Task: estimate the DFT-PBE result for WMoO₆ [P2₁] (-2.25% [010] uniaxial strain, lateral dimensions fixed).
Answer: electron effective mass 0.61 electron masses

Q: What does r²SCAN+D3(BJ)-ATM give for YScSi₂O₇ [C2] (+3.6% equibiaxial strain in (001), other strain components zero)?
A: The electron effective mass is 2.31 electron masses.

Task: estimate the vdW-DF result for a sheet of molybdenum trioxide.
Answer: electron effective mass 0.66 electron masses

Task: estimate the DFT-r2SCAN result for K2SeBr6 [Fm-3m].
Answer: electron effective mass 0.36 electron masses

Measurements on unstrained TiO2 (anatase, I41/amd) find an electron mass of 1 m_e (single crystal).
Q: What does DFT-PBE give for TiO2 [Pnma] (+3% biaxial strain in the (001) plane, other dimensions held)?
A: The electron effective mass is 0.99 electron masses.

Task: estimate the DFT-r2SCAN result for Ba₂TiSnO₆ [Amm2].
Answer: electron effective mass 0.43 electron masses

Q: What does DFT-PBE give for Zr₃GeO₈ [Cm] (remark: doubtful)?
A: The electron effective mass is 1.11 electron masses.

Q: What does DFT-PBE give for Cs₂In₂Br₃F₃ [R3m] (+2.4% isotropic strain within the (0001) plane)?
A: The electron effective mass is 0.67 electron masses.

Task: estimate the DFT-PBE result for CuAlSe2 [R-3m].
Answer: electron effective mass 0.15 electron masses

Q: What does DFT-PBE give for HZO [Pc] (-3% isotropic strain within the (001) plane)?
A: The electron effective mass is 1.87 electron masses.

Task: estimate the DFT-PBE result for Mg₂Hg₂S₃Se [R3m].
Answer: electron effective mass 0.09 electron masses

Task: estimate the DFT-PBEsol result for Ga₃PAs₂ [P3m1] (-2% axial strain in the [11̄00] direction) (remark: doubtful).
Answer: electron effective mass 0.11 electron masses